Simulation summary

* polar orthorhombic (Pca21) HfO2, clamped to the polar phase's (111) plane at -1% biaxial strain, in its own lowest orientation: r2SCAN+rVV10 ECN of Hf 6.8, d_mean(Hf), bond length 2.125 Å, ECN of O 3.4, d_mean(O), bond length 2.123 Å
* Hf0.5Zr0.5O2 with the antipolar Pbca structure, zero external stress, random alloy modelled by one Hf16Zr16O64 SQS: r2SCAN+rVV10 ECN of Hf 6.9, d_mean(Hf), bond length 2.136 Å, ECN of Zr 6.8, d_mean(Zr), bond length 2.148 Å, ECN of O 3.5, d_mean(O), bond length 2.140 Å
* perovskite polymorph of SrHfO3, (001) epilayer with -2% biaxial strain, sp. gr. P21/m: r2SCAN+rVV10 (remark: not checked against measurements) ECoN(Hf) 6, max. Hf displacement from ideal site 0.00 Å, max. O displacement from ideal site 0.47 Å
* O-deficient t-HfO2 (P42/nmc) with 3.12% of O sites vacant and uncompensated, clamping: polar-phase (001) plane at 0% biaxial strain, orientation: lowest in energy for this phase, cell: Hf32O62: r2SCAN+rVV10 ECN of Hf 6.2, d_mean(Hf), bond length 2.131 Å, ECN of O 3.2, d_mean(O), bond length 2.131 Å
* polar orthorhombic (Pca21) HfO2 with N on 3.12% of the anion sites and compensating vacancies on 1.56% of the O sites, fully relaxed Hf32O61N2 supercell: r2SCAN+rVV10 ECN of Hf 6.7, d_mean(Hf), bond length 2.131 Å, ECN of O 3.4, d_mean(O), bond length 2.130 Å, ECN of N 3.8, d_mean(N), bond length 2.119 Å
* Mg+Hf co-substituted rocksalt Al0.67Sc0.33N (cation-site fractions: 2.08% Mg, 2.08% Hf), zero external stress, random alloy modelled by one Al30Sc16HfMgN48 SQS: r2SCAN+rVV10 ECN of Hf 5.9, d_mean(Hf), bond length 2.140 Å, ECN of N 5.8, d_mean(N), bond length 2.104 Å
* Hf0.25Zr0.75O2 with the tetragonal P42/nmc structure, zero external stress, random alloy modelled by one Zr24Hf8O64 SQS: r2SCAN+rVV10 ECN of Hf 6.6, d_mean(Hf), bond length 2.143 Å, ECN of Zr 6.7, d_mean(Zr), bond length 2.155 Å, ECN of O 3.3, d_mean(O), bond length 2.152 Å
* tetragonal (P42/nmc) Hf0.5Zr0.5O2 with N on 1.56% of the anion sites and F on 1.56% of the anion sites, zero external stress, random alloy modelled by one Hf16Zr16O62NF SQS: r2SCAN+rVV10 ECN of Hf 6.6, d_mean(Hf), bond length 2.136 Å, ECN of Zr 6.6, d_mean(Zr), bond length 2.153 Å, ECN of O 3.3, d_mean(O), bond length 2.144 Å